Calculated properties

We ran a relaxation time of 10 fs in r²SCAN with spin-orbit coupling on the potassium copper antimonide K3Cu3Sb2 [R-3m] (temperature: 300, doping: 20) and found that its maximum n-type power factor at 300 K (τ = 10 fs) is 14.5 μW/(cm K²) and its power factor S²σ at optimal hole doping at 300 K for a relaxation time of 10 fs is 27.5 μW/(cm K²).
We ran a relaxation time of 10 fs in r²SCAN with spin-orbit coupling on the radium telluride RaTe2 [C2/c] (temperature: 300, doping: 20) and found that its maximum n-type power factor at 300 K (τ = 10 fs) is 84.7 μW/(cm K²) and its power factor S²σ at optimal hole doping at 300 K for a relaxation time of 10 fs is 14.5 μW/(cm K²).
When B20 OsSi (temperature: 300, doping: 20) is calculated with a relaxation time of 10 fs in r²SCAN, the maximum n-type power factor at 300 K (τ = 10 fs) is 55.5 μW/(cm K²) and the power factor S²σ at optimal hole doping at 300 K for a relaxation time of 10 fs is 24.2 μW/(cm K²).
We ran a relaxation time of 10 fs in r²SCAN with spin-orbit coupling on SrCaZn4N4 [P-3m1] (temperature: 300, doping: 20) and found that its maximum n-type power factor at 300 K (τ = 10 fs) is 1.5 μW/(cm K²) and its power factor S²σ at optimal hole doping at 300 K for a relaxation time of 10 fs is 8.0 μW/(cm K²).
We ran a relaxation time of 10 fs in r²SCAN with spin-orbit coupling on Rb2NiP2 [Cmcm] (temperature: 300, doping: 20) and found that its maximum n-type power factor at 300 K (τ = 10 fs) is 18.1 μW/(cm K²) and its power factor S²σ at optimal hole doping at 300 K for a relaxation time of 10 fs is 17.5 μW/(cm K²).